First-principles data

PbMn2Cl6 (P-31m) by GGA-PBEsol (remark: doubtful) → direction-averaged hole mass mh (harmonic mean) 1.213 m_e
rhombohedral HfTeHI (#160) by TASK → direction-averaged hole mass mh (harmonic mean) 0.605 m_e
orthorhombic Cd₃Hg₂S₄Te (#44) by r2SCAN+D3(BJ) (remark: doubtful) → direction-averaged hole mass mh (harmonic mean) 0.167 m_e
monoclinic MgCdI₄ (#10) by r²SCAN → direction-averaged hole mass mh (harmonic mean) 1.031 m_e
orthorhombic Cs₂GeF₂Br₃Cl (#42) by GGA-PBEsol (remark: doubtful) → direction-averaged hole mass mh (harmonic mean) 1.023 m_e
W2Mo3S6Se4 (Cm) by r2SCAN+D3(BJ) → direction-averaged hole mass mh (harmonic mean) 0.779 m_e
CdZn3S3Se (Cm) by GGA-PBEsol → direction-averaged hole mass mh (harmonic mean) 0.358 m_e, modulus of rigidity (Hill average) 26.90 GPa, E_Hill 71.51 GPa, νH 0.329, longitudinal sound velocity vl (polycrystalline) 4.733 km/s
rhombohedral NaLiWO₄ (#146) by GGA-PBEsol (remark: doubtful: the cell isn't fully relaxed) → direction-averaged hole mass mh (harmonic mean) 7.479 m_e, modulus of rigidity (Hill average) 9.60 GPa, E_Hill 26.31 GPa, largest normal-mode wavenumber at the simulation cell's Brillouin-zone center 946.1 1/cm, formation energy referenced to the R3̄ phases of Li₂WO₄ and Na₂WO₄ 1.226 meV/atom, νH 0.371
Hf4Te3SeH4I4 (R3m) by r2SCAN+D3(BJ) → direction-averaged hole mass mh (harmonic mean) 0.622 m_e, formation energy referenced to the R3m phases of HfTeHI and HfSeHI 1.864 meV/atom
Zn3CdSi4As8 (C2) by GGA-PBEsol → direction-averaged hole mass mh (harmonic mean) 0.148 m_e, formation energy referenced to the I4̄2d phases of ZnSiAs₂ and CdSiAs₂ 7.971 meV/atom
tetragonal Li₂YLuS₄ (#119) by GGA-PBEsol → direction-averaged hole mass mh (harmonic mean) 0.532 m_e, modulus of rigidity (Hill average) 41.00 GPa, E_Hill 100.5 GPa, largest normal-mode wavenumber at the simulation cell's Brillouin-zone center 306.9 1/cm, formation energy referenced to the I41/amd phases of LiLuS₂ and LiYS₂ 1.853 meV/atom, νH 0.225
trigonal Hf₂TiSiC₄ (#156) by GGA-PBEsol (remark: doubtful) → direction-averaged hole mass mh (harmonic mean) 3.838 m_e
CdSr3CaO5 (Cm) by r²SCAN (remark: doubtful) → direction-averaged hole mass mh (harmonic mean) 1.322 m_e
monoclinic AlGa₃TeSeS₂ (#8) by r2SCAN+D3(BJ) (remark: doubtful) → direction-averaged hole mass mh (harmonic mean) 0.356 m_e
monoclinic HfTeSe₄ (#10), 2D form, 1 layer by LDA → direction-averaged hole mass mh (harmonic mean) 0.223 m_e
tetragonal CdGa₂GeN₄ (#121) by GGA-PBEsol → direction-averaged hole mass mh (harmonic mean) 0.353 m_e, modulus of rigidity (Hill average) 87.35 GPa, E_Hill 224.4 GPa, stiffness matrix element C11 251.6 GPa, stiffness matrix element C12 135.6 GPa, stiffness matrix element C13 141.3 GPa
In2Ga2BAs5 (I-4m2) by TASK → direction-averaged hole mass mh (harmonic mean) 0.113 m_e
monoclinic Mg₂Cd₂S₂TeSe (#6) by r²SCAN → direction-averaged hole mass mh (harmonic mean) 0.525 m_e, modulus of rigidity (Hill average) 16.26 GPa, E_Hill 44.15 GPa, formation energy referenced to the Pmc21 phases of MgCdSSe and MgCdSTe 8.829 meV/atom, νH 0.357, longitudinal sound velocity vl (polycrystalline) 4.204 km/s
triclinic SrAu₂SiTe₃Se (#1) by r²SCAN → direction-averaged hole mass mh (harmonic mean) 0.619 m_e, modulus of rigidity (Hill average) 9.03 GPa, E_Hill 23.92 GPa, νH 0.324, longitudinal sound velocity vl (polycrystalline) 2.327 km/s
monoclinic Pb₄Ge₂TeSe₅ (#12) by r²SCAN (remark: doubtful) → direction-averaged hole mass mh (harmonic mean) 0.104 m_e
tetragonal NaLiInGaS₄ (#82) by PBEsol+D3 → direction-averaged hole mass mh (harmonic mean) 0.878 m_e
monoclinic BaCa₃Zn₂N₂Sb₂ (#6) by r²SCAN → direction-averaged hole mass mh (harmonic mean) 0.221 m_e, formation energy referenced to the P21/m phases of Ca₂ZnNSb and Ba₂ZnNSb 12.02 meV/atom
monoclinic ZrSnSe₄ (#11), 2D form, 1 layer by r2SCAN+D3(BJ) → direction-averaged hole mass mh (harmonic mean) 0.290 m_e
Be4SO3 (Imma) by MVS → direction-averaged hole mass mh (harmonic mean) 0.808 m_e, median ħω of optical transitions 11.31 eV